At the r²SCAN level, ZnSnAsP (space group Cc) shows a formation enthalpy of -0.27 eV per atom.
According to GGA-PBEsol, the (111) surface of NaTl-type LiCd (space group Fd-3m) (11.5 Å film) has an electronic density of states near the Fermi level (within about 0.2 eV) of 0.455 states/eV per atom.